a mean-field microkinetic model on r2SCAN+rVV10//rev-vdW-DF2 (worse than guessing on published processes) run on thermal Ni ALD on Ni(111) with CpNi(allyl) dosed before HCOOH, doses: 10 Pa for 2 s then 100 Pa for 10 s, with 5 s purges (remark: this model missed its lab check; the model has no sink for the precursor's carbon, so any that stays limits growth; self-limited growth, with solid C favoured) finished: net Ni growth per cycle at 300 °C = 2.1 atoms/nm², net Ni growth per cycle at 400 °C = 2.2 atoms/nm²
TASK on r2SCAN geometries run on BAs (F-43m) with Be on 1.56% of the B sites (5.7×10²⁰ cm⁻³), periodic array of neutral dopants, at the undoped r2SCAN lattice, no spin-orbit coupling (remark: not checked against measurements) finished: number of mobile holes per impurity atom = 1
PBEsol + harmonic transition-state theory on rescaled r2SCAN geometries and vibrations run on cubic NiSi2 [Fm-3m, no. 225], diffusion of interstitial N, N2 atmosphere at 1 bar, treated as a dilute solid solution with no compound precipitation (remark: not checked against measurements) finished: log10 permeability in atoms/(m·s) at 100 °C = -4.0, log10 permeability in atoms/(m·s) at 400 °C = 6.3, log10 permeability in atoms/(m·s) at 800 °C = 11.0
RPBE//rev-vdW-DF2 run on CH3O adsorbed on Mo(110) precovered with 4.5 N(CH3)2 per nm², 1.12 nm² cell (remark: the same calculation in rev-vdW-DF2 missed its lab check on clean surfaces; the layer rearranges into a higher form than its reference, and a lower one may exist) finished: formation energy relative to CH4(g), H2O(g) and H2(g) = 1.13 eV, coverage-induced change in adsorption energy from the clean surface (positive if weaker) = 0.83 eV
r²SCAN run on a-In–Ga–Zn–O with cation ratio In:Ga:Zn = 1:1:4, hydroxyl's O at interstitial H (charge +1) (remark: such values missed their lab check; a learned potential made the glass; most sites include a lasting rearrangement of the glass) finished: average magnitude of C_Q = e²qQ/h for ¹⁷O across 23 sites = 5.12 MHz, lowest absolute value of C_Q(¹⁷O) across 23 sites = 3.76 MHz, maximum magnitude of the ¹⁷O quadrupolar coupling constant C_Q over 23 sites = 7.39 MHz, variability (1 SD) in the magnitude of the ¹⁷O QCC (C_Q) across 23 sites = 0.94 MHz, site-averaged magnitude of C_Q for ¹⁷O coordinated to 1 Ga and 2 Zn (4 sites) = 5.01 MHz, site-averaged magnitude of C_Q for ¹⁷O coordinated to 1 In and 2 Zn (6 sites) = 4.62 MHz
RPBE//r2SCAN+rVV10 run on Si2N2O (amorphous, surface groups per nm²: 1.7 NH2, 3.4 OH, 3.4 NH), etch step (*N)(*O)2Si(OH) + H2O(g) + H2O(g) → (*O)2Si(OH)2 + *NH + H2O(g) (H2O breaking the Si-N back bond, with a second H2O as the proton's relay), scission of the 1.71 Å bond at the Si with starting bonds Si-O 1.62, 1.63, 1.63 Å and Si-N 1.71 Å, in-plane cell area 1.18 nm² (remark: not checked against measurements; its edge-sharing tetrahedra may be unusually reactive; one patch of a glass that a learned potential made; one site of one small amorphous model; the surface is metastable, as it has a lower form) finished: ΔE (separated reactants → separated products) = 0.32 eV, final-state energy relative to the separated reactants (products still adsorbed) = 0.07 eV, energy required to desorb the volatile reaction product = 0.25 eV
LC-ωPBE-D3(BJ)/SMD//B3LYP-D4 with no outer waters run on aqueous conversion of [Ag(C10H12N2O8)(H2O)]³⁻ (roughly trigonal bipyramidal, singlet, ligand bound by 2 amine N and 2 carboxyl O) to [Ag(C10H12N2O8)]³⁻ (trigonal bipyramidal, singlet, ligand bound by 2 amine N and 3 carboxyl O), balanced by liquid water; ligand, in any protonation state: ethylenediaminetetraacetate (remark: not checked against measurements) finished: standard free energy change ΔG° at 25 °C = -6.7 kJ/mol
PBEsol on HSE06 geometries run on AlN, Ti_Al-H_i complex, charge -2, spin 1, about Cs symmetry, nucleus: Ti with 1 H at 1.76 Å and 4 N at 2.11 to 2.19 Å, part of the defect and with the most spin (remark: transition-metal guests' couplings missed their lab check; the orbital term is left out, and may be large) finished: ⁴⁷Ti anisotropic hyperfine coupling b (A∥ = a + 2b) = -1.68 MHz
optB86b-vdW on r2SCAN geometries run on orthorhombic SiTi [Pnma, no. 62], Rh diffusion via vacancies, Ti-site substitution plus Ti vacancy, b < c < a cell convention (remark: not checked against measurements) finished: vacancy–solute binding energy, positive for attraction = 0.46 eV
r2SCAN with HSE06 band edges run on InAl3As4 [P-43m], Cu on In's site, an ordered alloy, in the growth that favours it most, with chemical potentials relative to the elements of 0 eV for Cu and -0.77 eV for In (remark: the defect may not keep this charge in a larger cell; not checked against measurements) finished: energy of formation for net charge +2 with the electron chemical potential at the VBM = 2.33 eV
r²SCAN run on a-In–Ga–Zn–O with cation ratio In:Ga:Zn = 10:1:1, In atom (with a share of the trapped electrons; neighbours O at 2.08, 2.15, 2.16 and 2.20 Å; nearest metal In at 2.96 Å; 2.75 Å from the defect) at an O vacancy (charge 0; the missing O was bonded to 3 In; nearest metals In at 2.1 Å, In at 2.2 Å, In at 2.8 Å, In at 3.6 Å and In at 3.6 Å) (remark: such values missed their lab check, which had only other elements; a learned potential made the glass; it may ionize in a larger cell; includes a lasting rearrangement of the glass) finished: indium-115 quadrupolar coupling C_Q = 281 MHz, electric-field-gradient (EFG) asymmetry η = 0.33
GGA-PBEsol run on SiO2(101) (α-cristobalite, 4.9 single silanols/nm²), band of the bend of OH bonded to Si (the 2nd highest in wavenumber of 4 such; one mode per cell) at the reacting site after the step O-Ru(C5H5)* + HCOOH → O-Ru(O2CH)* + CpH (earlier: RuCp2 binds at O-H and loses Cp as CpH), simulation cell of 1.6 nm² (remark: such values missed their lab check in r2SCAN+rVV10; the product may have lower forms) finished: harmonic frequency = 1000 cm^-1
ωB97X-D3(BJ) run on vapor-phase ligand metathesis of Co(CH2CHCH2)(CO)3 with BCl3 giving CoCl(CO)3 and BCl2CH2CHCH2 finished: length of the newly formed Co–Cl bond in the first product = 2.15 angstrom, Mayer bond index for the Co-Cl bond formed in the first product = 0.94, q_Co (Hirshfeld, product 1) = 0.06 e, r(B–C) for the bond formed in the second product = 1.57 angstrom, Mayer bond order of the second product's new boron–carbon bond = 1.14, Hirshfeld charge of the boron atom in the second product = 0.18 e
r²SCAN run on In-Ga-O in the amorphous phase (In:Ga at. ratio 1:2), Ga atom (bonded to 4 O; 3.16 Å from the defect) at interstitial H (charge -1; as a hydroxyl; nearest metals Ga at 2.5 Å, Ga at 2.6 Å, In at 2.8 Å, In at 3.0 Å and In at 3.1 Å) (remark: not checked against measurements; a learned potential made the glass; metals trap two of the electrons, and in HSE06 such forms are almost never as stable as charge +1; includes a lasting rearrangement of the glass; without the cell's charged background, about 0.2 eV higher per unit of positive charge; with the core hole its sign may differ) finished: Ga 1s binding energy shift in the initial-state approximation, relative to the Ga mean in the pristine film = -0.15 eV, ΔE_B(Ga 1s, initial state) with respect to the same site in the defect-free cell = 0.03 eV
r²SCAN run on Ga-Zn-O in the amorphous phase (Ga:Zn at. ratio 1:5), O atom (bonded to 1 Ga and 3 Zn; 2.55 Å from the defect) at an O vacancy with one H 2.6 Å away (charge -1; as H on metal; the missing O was bonded to 1 Ga and 2 Zn; the metals nearest to the vacant site are Zn at 1.4 Å, Zn at 1.5 Å, Zn at 1.8 Å, Ga at 2.5 Å and Zn at 2.9 Å) (remark: such values missed their lab check; a learned potential made the glass; it may ionize in a larger cell; metals trap two of the electrons, and in HSE06 such forms are almost never as stable as charge +1) finished: ¹⁷O quadrupolar coupling constant C_Q = -3.07 MHz, electric-field-gradient (EFG) asymmetry η = 0.78
GGA-PBEsol run on isolated S adatom on Ag(100) (remark: the same calculation in r2SCAN+rVV10 missed its lab check on barriers) finished: E_d (hopping, easiest direction) = 0.850 eV
r2SCAN with semicore states run on amorphous Ga2O3, O atom (bonded to 3 Ga at 1.81 to 2.25 Å), defect-free, quenched sample 8 (remark: such values missed their lab check; a learned potential made the glass) finished: ¹⁷O quadrupolar coupling constant C_Q = 5.61 MHz
HSE06 ΔSCF on r2SCAN+rVV10 geometries run on amorphous InGaZnO4 with a surface OH density of 6.9 nm⁻², F atom (in a molecule with no bond to the surface; bonded to Xe; accepting an H bond from O; one of 2 alike) of intact adsorbed XeF2, at a coverage of 0.86/nm² (remark: not checked against measurements; one small patch, and a learned potential made the glass; the surface is metastable, as it has a lower form; at best metastable, as a reacted form is lower; less sure, as electrons probably drifted into a level that the hole pulls down; a charge-transfer final state, so the main line may lie higher) finished: F 1s core-electron binding energy shift (ΔCEBE) relative to F bound to Xe in an isolated XeF2 molecule = -1.19 eV
r2SCAN on HSE06 geometries run on MgO, B_Mg-F_O complex, charge +1, spin 1/2, about Cs symmetry, nucleus: O with 1 B at 1.53 Å and 5 Mg at 2.09 to 2.40 Å, 1.53 Å from the atom with the most spin, mean of 2 alike finished: oxygen-17 quadrupole coupling constant (QCC) = -4.20 MHz, site spin magnetisation (Voronoi-cell integration) = 0.051 electrons
harmonic transition-state theory on rev-vdW-DF2 run on reaction Ru(CH2CHCHCH2)(PhEt)* → Ru(cyclo[C(CHCH3)CHCHCHCHCH])(CH2CHCHCH2)* + H* on Ru(0001) precovered with 7.5 CO per nm², 1.59 nm² cell, PhEt: ethylbenzene (remark: this method missed its lab check on clean surfaces' barriers; may be too fast, as any rise to the separated fragments isn't counted) finished: base-10 logarithm of the reaction probability per incident gas molecule at 300 °C, if not blocked by the layer = 0.0
HISS run on near-interfacial In DB backed by one O and two P in the Al2O3/InP(001) heterostructure (In-terminated substrate), 0.4 Å into the InP from interface 2, the lower cation-terminated (001) face of InP against Al2O3, total charge 0, reaction: In-H + H′2 → In-H′ + HH′ (remark: one path at one site in one model; not checked against measurements) finished: forward activation energy = 0.77 eV
r2SCAN ΔSCF on r2SCAN+rVV10 geometries run on bare β-Si3N4(0001), F atom (in BF2; bonded to B, and to Si of the surface) of reacted BF3 (split into BF2 (on N and Si) and F (on Si)), coverage 0.67 per nm² (remark: its lab check passed, but had no case like this; the surface is metastable, as it has a lower form; other products may be lower) finished: BE(F 1s) relative to E_vac of the surface prior to adsorption (single-line experimental calibration) = 694.75 eV
r²SCAN run on cubic CTi [Fm-3m, no. 225], diffusion of interstitial P, P on a C site with the C atom pushed out at rest, highest saddle for 3D diffusion, P coordinated by 2 C and 1 Ti, host Ti displaced from lattice sites finished: closest P-C contact = 1.68 angstrom, closest P-Ti contact = 2.03 angstrom, off-center displacement of P from the vacancy at the nearest ideal Ti site = 1.24 angstrom, P jump distance = 2.16 angstrom
harmonic transition-state theory on rev-vdW-DF2 run on Rh(CH2CHCH2)3* → Rh(CH2CHCH2)2* + CH2CHCH2* on Rh(211) precovered with 7.9 O atoms/nm², A = 1.78 nm² (remark: this method missed its lab check on clean surfaces' barriers; may be too fast, as any rise to the separated fragments isn't counted) finished: log10(k_f/s⁻¹) at 200 °C = 10.7, log10(k_f/s⁻¹) at 300 °C = 11.2, log10(k_f/s⁻¹) at 400 °C = 11.6, base-10 logarithm of the reaction probability per incident gas molecule at 300 °C, if not blocked by the layer = 0.0